compound; space group; method; calculated band gap [eV]
monoclinic CsWOF6; Cm, No. 8; HSE; 3.9